Simulation summary

r²SCAN run on iron silicide (Fe5Si) [P4/mmm] finished: resistivity–mean free path product along the worst axis = 12.3 ×10⁻¹⁶ Ω m², spin polarisation of the current = 59 %
r²SCAN run on barium zinc nitride (Ba4Zn4N) [I4/mmm] finished: resistivity–mean free path product along the worst axis = 17.9 ×10⁻¹⁶ Ω m²
r²SCAN run on Ag3AuZn intermetallic [C2/m] finished: resistivity–mean free path product along the worst axis = 12.4 ×10⁻¹⁶ Ω m²
r²SCAN run on NiAs-type FeN [P6_3/mmc] finished: resistivity–mean free path product along the worst axis = 25.0 ×10⁻¹⁶ Ω m²